Within HSE06 hybrid DFT, interstitial He in zinc-blende InP in F-43m (in the lowest form on its migration path) (remark: a rival form or path lies close; the same calculation in r2SCAN missed its lab check) is found to have an isotropic principal value of the elastic dipole (positive if it expands the crystal) (charge 0) of 1.7 eV.
Within r2SCAN meta-GGA, a bismuth substitutional complexed with a phosphorus substitutional in Ge (lowest-energy configuration for each charge state) (remark: the pair may not be bound) is found to have an isotropic principal value of the elastic dipole (positive if it expands the crystal) (charge +2, Fermi level at the valence band top) of 7.5 eV.
Within r2SCAN meta-GGA, potassium at an interstitial site in c-BAs (minimum-energy geometry along the jump path) (remark: not checked against measurements) is found to have an isotropic principal value of the elastic dipole (positive if it expands the crystal) (charge +1, Fermi level at the valence band top) of 27.9 eV.